Calculated properties

clean Mo(110), surface Mo atom (bonded to 10 Mo, and to O and C of the adsorbate; 0.1 Å above the adsorbate-free surface's top heavy atom; one of 3 alike) beside intact adsorbed Mo(CO)6, adsorbed at an areal density of 0.89/nm² / r2SCAN+rVV10 (remark: partly dissociated, with a bond stretched by over 18%) / minimum Mo–Mo bond length: 2.65 Å / upper end of the Mo–Mo bond-length range: 3.30 Å / Mo–O bond length to the adsorbate: 2.12 Å / Mo–C bond length to the adsorbate: 2.28 Å